Simulation summary

CoPdSi$_{4}$Ti$_{2}$ (Pm) was studied in MACE-MPA-0 (machine-learned potential), where its G$_{VRH}$ equals 47.35 GPa, its aggregate Young's modulus Y (VRH) equals 126.6 GPa, its ν (Hill average) equals 0.337, its polycrystalline longitudinal sound velocity equals 6.019 km s⁻¹, its transverse elastic wave velocity in the polycrystal equals 2.985 km s⁻¹ and its Debye temperature from elastic constants equals 408.2 K.